Simulation summary

amorphous InGaZnO4, O atom (bonded to 2 In, 1 Ga and 1 Zn; 3.81 Å from the defect) at interstitial H (charge -1; as H on metal; nearest metals Zn at 1.6 Å, Zn at 1.7 Å, In at 3.2 Å, In at 3.2 Å and Ga at 3.3 Å) by DFT (r2SCAN) (remark: not checked against measurements; a learned potential made the glass; usually not the lowest form at this charge; without the cell's charged background, about 0.2 eV higher per unit of positive charge; with the core hole its sign may differ) → O 1s binding energy shift in the initial-state approximation, relative to the O mean in the pristine film 0.50 eV, O 1s binding energy shift in the initial-state approximation, relative to the same atom without the defect 0.04 eV
pair of (001) TiN electrodes separated by amorphous HfO2 and amorphous SiO2 (stack enriched in O by 1.7 atoms/nm²), model's only O atom bonded to one Hf and one Si in the amorphous SiO2 in a stack by PBEsol on r²SCAN geometries (remark: atoms' shifts narrowly missed their lab check; one small model of the interface; the shift's zero is unsure by a few tenths of an eV; includes this model's interface dipole) → initial-state O 1s binding-energy shift (relative to the mean line 3 to 5.5 Å from the metal in the amorphous HfO2) -0.06 eV
amorphous Ga2O3, O atom (bonded to 3 Ga; 2.50 Å from the defect) (the higher in shift of 2 such) at interstitial H (charge -1; as H on metal; nearest metals Ga at 1.5 Å, Ga at 1.9 Å, Ga at 2.9 Å, Ga at 3.2 Å and Ga at 3.3 Å) by DFT (r2SCAN) (remark: not checked against measurements; a learned potential made the glass; usually not the lowest form at this charge; without the cell's charged background, about 0.2 eV higher per unit of positive charge; with the core hole its sign may differ) → O 1s binding energy shift in the initial-state approximation, relative to the O mean in the pristine film 0.24 eV, O 1s binding energy shift in the initial-state approximation, relative to the same atom without the defect -0.11 eV
amorphous multicomponent oxide with In, Ga and Zn cations in a mole ratio of 1:1:2, O atom (bonded to 1 In, 1 Ga and 2 Zn; 3.04 Å from the defect) at an O vacancy (charge +2; the missing O was bonded to 1 In and 2 Ga; nearest metals In at 2.2 Å, Ga at 3.0 Å, Ga at 3.0 Å, Zn at 3.1 Å and Ga at 3.4 Å) by DFT (r2SCAN) (remark: not checked against measurements; a learned potential made the glass; without the cell's charged background, about 0.2 eV higher per unit of positive charge; with the core hole its sign may differ) → O 1s binding energy shift in the initial-state approximation, relative to the O mean in the pristine film 0.17 eV, O 1s binding energy shift in the initial-state approximation, relative to the same atom without the defect -0.07 eV
amorphous multicomponent oxide with In, Ga and Zn cations in a mole ratio of 2:2:1, O atom (neighbours Zn at 1.98 Å (which has 4 O), In at 2.11 Å (5 O), Zn at 2.12 Å (5 O), In at 2.27 Å (6 O)), no defects, quench #4 by DFT (r2SCAN) (remark: not checked against measurements; a learned potential made the glass) → O 1s binding energy shift in the initial-state approximation, relative to the O mean in the pristine film -0.51 eV
amorphous multicomponent oxide with In, Ga and Zn cations in a mole ratio of 4:1:1, O atom (bonded to 3 In and 1 Zn; 3.21 Å from the defect) at interstitial H (charge -1; as H on metal; nearest metals In at 1.8 Å, In at 1.9 Å, Zn at 3.1 Å, In at 3.3 Å and Ga at 3.3 Å) by DFT (r2SCAN) (remark: not checked against measurements; a learned potential made the glass; usually not the lowest form at this charge; without the cell's charged background, about 0.2 eV higher per unit of positive charge; with the core hole its sign may differ) → O 1s binding energy shift in the initial-state approximation, relative to the O mean in the pristine film 0.19 eV, O 1s binding energy shift in the initial-state approximation, relative to the same atom without the defect -0.38 eV
amorphous In-Ga-Zn oxide (In:Ga:Zn = 2:1:1), O atom (bonded to 2 In and 1 Ga; 3.71 Å from the defect) at interstitial H (charge +1; as a hydroxyl; nearest metals Zn at 2.3 Å, Zn at 2.3 Å, In at 2.6 Å, Ga at 2.8 Å and In at 3.0 Å) by DFT (r2SCAN) (remark: not checked against measurements; a learned potential made the glass; without the cell's charged background, about 0.2 eV higher per unit of positive charge; with the core hole its sign may differ) → O 1s binding energy shift in the initial-state approximation, relative to the O mean in the pristine film -0.56 eV, O 1s binding energy shift in the initial-state approximation, relative to the same atom without the defect 0.07 eV
amorphous In-Ga-Zn oxide (In:Ga:Zn = 2:1:2), O atom (bonded to 2 In and 1 Zn; 2.67 Å from the defect) at an O vacancy (charge +2; the missing O was bonded to 1 In, 1 Ga and 1 Zn; nearest metals Zn at 2.3 Å, Ga at 2.7 Å, In at 3.0 Å, In at 3.1 Å and Ga at 3.4 Å) by DFT (r2SCAN) (remark: not checked against measurements; a learned potential made the glass; without the cell's charged background, about 0.2 eV higher per unit of positive charge; with the core hole its sign may differ) → O 1s binding energy shift in the initial-state approximation, relative to the O mean in the pristine film -0.09 eV, O 1s binding energy shift in the initial-state approximation, relative to the same atom without the defect 0.35 eV
In2O3 in the amorphous phase, O atom (neighbours In at 2.07 Å (which has 6 O), In at 2.09 Å (5 O), In at 2.11 Å (5 O); 2.71 Å from the defect) at interstitial H (charge -1; as H on metal; nearest metals In at 2.0 Å, In at 2.0 Å, In at 2.6 Å, In at 2.8 Å and In at 3.4 Å) by DFT (r2SCAN) (remark: not checked against measurements; a learned potential made the glass; usually not the lowest form at this charge; without the cell's charged background, about 0.2 eV higher per unit of positive charge; with the core hole its sign may differ) → O 1s binding energy shift in the initial-state approximation, relative to the O mean in the pristine film -0.81 eV, O 1s binding energy shift in the initial-state approximation, relative to the same atom without the defect -0.26 eV
amorphous In-Ga-Zn oxide (In:Ga:Zn = 2:3:1), O atom (neighbours Ga at 1.83 Å (which has 4 O), Ga at 1.85 Å (4 O), In at 2.19 Å (6 O)), defect-free, quenched sample 1 by DFT (r2SCAN) (remark: not checked against measurements; a learned potential made the glass) → O 1s binding energy shift in the initial-state approximation, relative to the O mean in the pristine film 0.24 eV
amorphous In-Ga-Zn oxide (In:Ga:Zn = 1:3:6), O atom (bonded to 2 In and 2 Zn; 3.22 Å from the defect) at an O vacancy holding one H (charge -1; as H on metal; the missing O was bonded to 2 In, 1 Ga and 1 Zn; nearest metals In at 2.0 Å, Zn at 2.0 Å, Ga at 2.5 Å, In at 2.6 Å and Zn at 3.1 Å) by DFT (r2SCAN) (remark: not checked against measurements; a learned potential made the glass; the structure isn't a minimum in HSE06; metals trap two of the electrons, and in HSE06 such forms are almost never as stable as charge +1; includes a lasting rearrangement of the glass; without the cell's charged background, about 0.2 eV higher per unit of positive charge; with the core hole its sign may differ) → O 1s binding energy shift in the initial-state approximation, relative to the O mean in the pristine film 0.10 eV, O 1s binding energy shift in the initial-state approximation, relative to the same atom without the defect -0.20 eV
amorphous In-Ga-Zn oxide (In:Ga:Zn = 3:1:2), O atom (bonded to 3 In; 3.37 Å from the defect) at interstitial H (charge -1; as a hydroxyl; nearest metals Zn at 2.4 Å, Zn at 2.4 Å, Zn at 2.5 Å, In at 2.8 Å and In at 2.9 Å) by DFT (r2SCAN) (remark: not checked against measurements; a learned potential made the glass; metals trap two of the electrons, and in HSE06 such forms are almost never as stable as charge +1; without the cell's charged background, about 0.2 eV higher per unit of positive charge; with the core hole its sign may differ) → O 1s binding energy shift in the initial-state approximation, relative to the O mean in the pristine film -0.38 eV, O 1s binding energy shift in the initial-state approximation, relative to the same atom without the defect 0.05 eV